DFT results

When the (110) surface plane of orthorhombic ZrSnSe₄ (zirconium tin selenide) in Imma (8.2 Å thick layer) is calculated with DFT-PBE, the calculated smallest direct gap is 0.398 eV. We ran DFT-r2SCAN on an atomically thin sheet of rhombohedral BiSbSeTe₂ in R3m (3L) and found that its calculated smallest direct gap is 0.412 eV.